PBEsol run on ordered InAs₀.₄Sb₀.₆ in R3m, no. 160 finished: ΘD (elastic) = 205.7 K
PBEsol run on ordered CdGe₀.₅Si₀.₅As₂ in I4̄2m, no. 121 finished: ΘD (elastic) = 243.6 K
PBEsol run on CdHg₂S₆Zn₃ in P3m1, no. 156 finished: ΘD (elastic) = 238.2 K
r2SCAN run on AsIn₃Sb₂ in P3m1, no. 156 finished: ΘD (elastic) = 214.1 K